DFT results

[r²SCAN] Nb3Ag2TeS6 (space group Amm2, orthorhombic): least plasma energy over polarisations = 1.75 eV, share of sunlight that a flat surface absorbs = 64 %, plasmonic quality −ε1/ε2 at 633 nm = 0.00, reflectance at 633 nm = 38 %, transmittance of daylight through a film 10 nm thick = 37 %, contrast of the reflectance between polarisations at 633 nm = 11 points
[r²SCAN] AuSr (space group Cmcm, orthorhombic): least plasma energy over polarisations = 3.76 eV, share of sunlight that a flat surface absorbs = 43 %, plasmonic quality −ε1/ε2 at 633 nm = 0.79, reflectance at 633 nm = 57 %, transmittance of daylight through a film 10 nm thick = 57 %, contrast of the reflectance between polarisations at 633 nm = 22 points